When rhombohedral Zn5Mg3S8 in R3m, No. 160 is calculated with r²SCAN, the energy of formation is -1.22 eV/atom.
When monoclinic ReSSe in Pm, No. 6 is calculated with rev-vdW-DF2, the energy of formation is -0.34 eV/atom.
We ran MACE-MPA-0 (machine-learned potential) on tetragonal PdCo2Fe4Mn in I4/mmm, No. 139 and found that its energy of formation is 0.09 eV/atom.
We ran r²SCAN on hexagonal PtZr3Hf3Sb2 in P-62m, No. 189 and found that its energy of formation is -0.81 eV/atom.
We ran GGA-PBEsol on trigonal In3Au3Ni3Cu in P3m1, No. 156 and found that its energy of formation is -0.08 eV/atom.
When cubic SnNiCr in F-43m, No. 216 is calculated with MS-PBEl (remark: not the ground state; doubtful), the energy of formation is 0.06 eV/atom.
We ran r²SCAN on GeSn4S2Te3 in I4/mmm and found that its energy of formation is -0.19 eV/atom.
We ran GGA-PBEsol on tetragonal GaZn3Au4Ba2 in P-4m2, No. 115 and found that its energy of formation is -0.50 eV/atom.